1. KNbO3 in Pm-3m, +2% biaxial strain in the (001) plane: CHGNet 0.3.0 (machine-learned potential) strain-induced change in total energy 12.39 meV atom⁻¹, mean biaxial stress (tension positive) 7.183 GPa
2. Ba2HfZrO6 in P4/mmm, uniaxial strain ∥ [100]: +1.5%: PBE strain-induced change in total energy 2.304 meV atom⁻¹, uniaxial stress σ (positive in tension) 3.439 GPa
3. In4NAs3 in R3m, +2.4% (10-10) biaxial strain: GFN1-xTB (tight binding) strain-induced change in total energy 6.520 meV atom⁻¹, mean biaxial stress (tension positive) 1.703 GPa
4. CoPt7Ni6 in C2/m, uniaxial strain ∥ [001]: +1%: MACE-MPA-0 (machine-learned potential) strain-induced change in total energy 0.821 meV atom⁻¹, uniaxial stress σ (positive in tension) 1.970 GPa
5. Na9Ga4 in Cmcm, +2% (001) biaxial strain: r2SCAN strain-induced change in total energy 2.929 meV atom⁻¹, mean biaxial stress (tension positive) 0.888 GPa
6. NiO in P42/mmc, -2% uniaxial strain along [100]: LDA strain-induced change in total energy 2.887 meV atom⁻¹, uniaxial stress σ (positive in tension) -5.007 GPa
7. Hf2VSe6, 2D form, strained +1.2% along both in-plane axes: MACE-MPA-0 (machine-learned potential) strain-induced change in total energy 2.209 meV atom⁻¹, average in-plane stress (tensile positive) 0.737 N/m
8. 1T-platinum disulfide in P-3m1, -1.2% (0001) biaxial strain: rev-vdW-DF2 strain-induced change in total energy 3.406 meV atom⁻¹, mean biaxial stress (tension positive) -2.498 GPa
9. scheelite lanthanum niobate, -1.5% (001) biaxial strain: PBEsol strain-induced change in total energy 5.199 meV atom⁻¹, mean biaxial stress (tension positive) -3.964 GPa
10. Mo2S3Se in Pmn21, +1.5% biaxial strain in the (010) plane: GFN1-xTB (tight binding) (remark: doubtful: it relaxed to a cell whose proportions differ from the given one's by over 8%) strain-induced change in total energy 4.466 meV atom⁻¹, mean biaxial stress (tension positive) 2.536 GPa
11. SrIn2Ag in P4/mmm, +3% [100] uniaxial strain, lateral dimensions fixed: PBE (remark: doubtful) strain-induced change in total energy 4.240 meV atom⁻¹
12. Cd5S3Se2 in Cm, +1.5% (001) biaxial strain: Stillinger-Weber (force field) strain-induced change in total energy 4.001 meV atom⁻¹, mean biaxial stress (tension positive) 1.648 GPa
13. WTi3O8 in Cm, -2.4% biaxial strain in the (001) plane: MACE-MPA-0 (machine-learned potential) strain-induced change in total energy 8.791 meV atom⁻¹, mean biaxial stress (tension positive) -4.761 GPa
14. Ni4GeSi3 in P21, -3% biaxial strain in the (001) plane: CHGNet 0.3.0 (machine-learned potential) strain-induced change in total energy 6.277 meV atom⁻¹, mean biaxial stress (tension positive) -2.937 GPa
15. HfZr3O8 in P-4m2, +1.6% biaxial strain in the (001) plane: PET-OMAD-S (machine-learned potential) strain-induced change in total energy 9.438 meV atom⁻¹, mean biaxial stress (tension positive) 8.387 GPa
16. NbTi3C4 in R-3m, +1% biaxial strain in the (0001) plane: GFN1-xTB (tight binding) strain-induced change in total energy 2.889 meV atom⁻¹, mean biaxial stress (tension positive) 4.573 GPa
17. germanium nitride in P31c, -0.8% (0001) biaxial strain: PET-OMAD-S (machine-learned potential) strain-induced change in total energy 1.705 meV atom⁻¹, mean biaxial stress (tension positive) -2.755 GPa
18. VW in I4_1/amd, -3% (001) biaxial strain: PET-MAD-S 1.6 (machine-learned potential) strain-induced change in total energy 29.11 meV atom⁻¹, mean biaxial stress (tension positive) -11.16 GPa
19. SnMoS4, 2D form, strained +2% along both in-plane axes: CHGNet 0.3.0 (machine-learned potential) strain-induced change in total energy 6.157 meV atom⁻¹, average in-plane stress (tensile positive) 1.477 N/m
20. GaAlP2 in R3m, -1.5% biaxial strain in the (11-20) plane: GFN1-xTB (tight binding) strain-induced change in total energy 4.372 meV atom⁻¹, mean biaxial stress (tension positive) -2.188 GPa
21. Y3Sc4N7 in Cm, -3% (001) biaxial strain, out-of-plane dimension fixed: PBE strain-induced change in total energy 35.37 meV atom⁻¹, mean biaxial stress (tension positive) -15.23 GPa
22. LiCaN in Pnma, +2% biaxial strain in the (001) plane, other dimensions held: PBEsol strain-induced change in total energy 5.433 meV atom⁻¹, mean biaxial stress (tension positive) 3.337 GPa
23. SnSSe in C2/m, uniaxial strain ∥ [010]: +0.5%: r2SCAN+rVV10 (remark: doubtful: it includes the strain energy of another functional's geometry) strain-induced change in total energy 0.496 meV atom⁻¹
24. ZnSnPAs in Pmm2, +1% [010] uniaxial strain, lateral dimensions fixed: revPBE+D3(BJ) strain-induced change in total energy 0.901 meV atom⁻¹, uniaxial stress σ (positive in tension) 1.251 GPa
25. WMoO6 in P4mm, +2% biaxial strain in the (001) plane: LDA strain-induced change in total energy 15.86 meV atom⁻¹, mean biaxial stress (tension positive) 9.192 GPa
26. Ti2PdAu in Pmm2, uniaxial strain ∥ [001]: -0.75%: EAM (force field) strain-induced change in total energy 0.264 meV atom⁻¹, uniaxial stress σ (positive in tension) -0.639 GPa
27. B2 MgLa in Pm-3m, -3% biaxial strain in the (001) plane: PET-OMAD-S (machine-learned potential) strain-induced change in total energy -1.139 meV atom⁻¹, mean biaxial stress (tension positive) 0.076 GPa
28. Ge3Si2C in P3m1, +1% (11-20) biaxial strain: PET-OMat-S (machine-learned potential) strain-induced change in total energy 2.107 meV atom⁻¹, mean biaxial stress (tension positive) 1.784 GPa
29. Mg3ZnO4 in Cmmm, -1% biaxial strain in the (001) plane: PBEsol strain-induced change in total energy 2.372 meV atom⁻¹, mean biaxial stress (tension positive) -3.778 GPa
30. CdZnS2 in P3m1, uniaxial strain ∥ [11-20]: +3%: Stillinger-Weber (force field) strain-induced change in total energy 6.669 meV atom⁻¹, uniaxial stress σ (positive in tension) 3.203 GPa
31. AgCuAl in C2/m, +3% (001) biaxial strain, out-of-plane dimension fixed: PBEsol (remark: doubtful) strain-induced change in total energy 20.43 meV atom⁻¹
32. Ti9Nb in P-6m2, uniaxial strain ∥ [0001]: -1.5%: PET-MAD-S 1.6 (machine-learned potential) strain-induced change in total energy 1.859 meV atom⁻¹, uniaxial stress σ (positive in tension) -2.302 GPa